Calculated properties

## clean (110)-oriented InSb surface, neutral Si atom on Sb's site, 1.80 nm² cell
rev-vdW-DF2//r2SCAN+rVV10 results
remark: r2SCAN+rVV10 missed its lab check
segregation energy from the sixth atomic layer to the top atomic layer, negative if favourable: 0.56 eV
ΔE_seg(L6→L2), negative for favourable segregation: 0.06 eV
energy change on moving the atom from the sixth layer to the third layer: 0.07 eV
segregation energy to the 4th atomic layer from the 6th (negative = energetically favored): 0.00 eV

## Cl-covered Ge(110), neutral Ga atom on Ge's site, 1.36 nm² cell
RPBE//r2SCAN+rVV10 results
remark: r2SCAN+rVV10 missed its lab check; includes the strain of a crowded layer
segregation energy from the sixth atomic layer to the top atomic layer, negative if favourable: -0.15 eV
ΔE_seg(L6→L2), negative for favourable segregation: -0.06 eV
energy change on moving the atom from the sixth layer to the third layer: -0.08 eV
segregation energy to the 4th atomic layer from the 6th (negative = energetically favored): -0.10 eV
E_seg, sixth layer → top layer, with the top-site Cl released as ½ Cl2 gas (negative = favourable): 0.53 eV

## clean (110)-oriented GaP surface, neutral Zn atom on Ga's site, 1.25 nm² cell
rev-vdW-DF2//r2SCAN+rVV10 results
remark: r2SCAN+rVV10 missed its lab check
segregation energy from the sixth atomic layer to the top atomic layer, negative if favourable: -0.09 eV
ΔE_seg(L6→L2), negative for favourable segregation: 0.01 eV
energy change on moving the atom from the sixth layer to the third layer: -0.02 eV
segregation energy to the 4th atomic layer from the 6th (negative = energetically favored): -0.01 eV

## Cl-passivated Ge(110), neutral Sn atom on Ge's site, 1.36 nm² cell
r2SCAN+rVV10 results
remark: this method missed its lab check; includes the strain of a crowded layer
segregation energy from the sixth atomic layer to the top atomic layer, negative if favourable: -0.13 eV
ΔE_seg(L6→L2), negative for favourable segregation: -0.06 eV
energy change on moving the atom from the sixth layer to the third layer: -0.05 eV
segregation energy to the 4th atomic layer from the 6th (negative = energetically favored): -0.03 eV